DFT results

crystal	system	functional	remark	electronic contribution to the permittivity along a	ion-clamped dielectric constant along b	high-frequency dielectric constant along c
MgO/CaO superlattice (rock salt, (111) orientation)	3 and 1 cation planes in turn, stress-free, space group R-3m, pseudocubic axes a ≤ b ≤ c	PBEsol	the same calculation in PBEsol on the r2SCAN+rVV10 structure missed its lab check	3.46	3.46	3.46
anatase TiO₂:La,P (1 La and 1 P at Ti sites, 16-formula-unit cell)	lowest arrangement found, stress-free, space group P1, the ideal anatase cell's axes a ≤ b	LDA	the same calculation in PBEsol on the r2SCAN+rVV10 structure missed its lab check	6.49	6.02	5.63
BaZrO₃ (perovskite, 8 f.u.) with 1 Y-for-Zr and 1 Nb-for-Zr substitutions	lowest arrangement found, stress-free, space group P4/m, pseudocubic axes a ≤ b ≤ c	PBEsol	the same calculation in PBEsol on the r2SCAN+rVV10 structure missed its lab check	4.94	4.94	5.00